Simulation summary

formula  space group  system  functional  remark  isotropic hyperfine coupling constant of ¹⁷⁷Hf [MHz]  axial part (A∥ − A$_{iso}$)/2 of the ¹⁷⁷Hf hyperfine tensor [MHz]
monoclinic HfO2  P21/c  N on O's site next to N on O's site, charge +2, spin 1, on the O site with 3 Hf at a mean 2.08 Å and the O site with 3 Hf at a mean 2.08 Å, about C1 symmetry, nucleus: Hf with 5 O at 2.01 to 2.16 Å and 2 N at 2.22 to 2.35 Å, 2.22 Å from the atom with the most spin  DD-PBE0 on HSE06 geometries  the isotropic part lacks core polarization  -15.0  4.80